DFT results

With PBE+D3(BJ), we obtain for the (11-20) face of trigonal copper indium diselenide (CuInSe2) (space group P3m1) (6.1 Å slab) an electron affinity of 4.44 eV. In experiments on CuInSe2 (chalcopyrite, I-42d), the electron affinity is 4.58 eV (300 K).
With rev-vdW-DF2, we obtain for a (10-10)-oriented trigonal Sc2GaN3 surface (space group P-3m1) (10.8 Å slab) an ionization energy of 4.58 eV.
With PBE, we obtain for the point defect O_N (site 1 of 3) in monoclinic HfZrNbN3 (space group C2) (site fraction 1/15) a lattice constant a of 5.513 Å, a lattice constant b of 9.684 Å, a lattice constant c of 3.191 Å, a mean distance from the doped site to its 6 nearest neighbours of 2.386 Å and a change in volume per atom of 0.414 %.
Calculations on the point defect V_N^0 in δ-hafnium nitride (supercell size: 32 atoms, chemical potential limit: N-rich) with PBEsol (remark: doubtful) yield a formation energy of 3.38 eV.
With RPBE, we obtain for the (11-20) surface of MgZnSe2 (space group R3m) (6.1 Å film) an ionization energy of 5.82 eV.
Calculations on a free-standing 2D crystal of orthorhombic copper(I) sulfate (Cu2SO4) (space group Fddd) (1-layer) with r2SCAN+D3(BJ) yield a mean electron effective mass of 0.89 m_e.
Calculations on the (110) surface of FeAl (space group Pm-3m) (8.0 Å film) with PW91 yield a density of states within about 0.2 eV of the Fermi level of 0.926 states/eV per atom, a spin polarisation near the Fermi level of -55.19 % and a largest spin moment on one atom of 1.909 μB.
With PBEsol, we obtain for a neutral Zn-on-Hg antisite in Hg2ZnTe3 (space group C2) (24-atom cell, from the pure elements) a formation energy of -0.19 eV.
Calculations on the point defect P_S in monoclinic Pt3S2Se4 (space group C2/m) (site fraction 1/6) with PBE+D3(BJ) yield a lattice constant a of 11.46 Å, a lattice constant b of 3.709 Å, a lattice constant c of 7.999 Å, a mean distance from the doped site to its 3 nearest neighbours of 2.403 Å and a change in volume per atom of -0.822 %.
Calculations on a (001)-oriented α-cristobalite silica surface (5.3 Å slab) with PBEsol yield an electron affinity of 4.27 eV. Measurements on SiO2 (phase not stated) find an electron affinity of 0.9 eV.
With PBE, we obtain for a (100)-oriented tetragonal Na4MgTe2Cl2 surface (space group I4/mmm) (11.8 Å slab) an electron affinity of 2.88 eV.
Calculations on a neutral Si vacancy (site 3 of 8) in GeSi2 (space group P3m1) (48-atom cell, Ge-rich) with PET-OMat-S (machine-learned potential) yield a formation energy of 3.19 eV.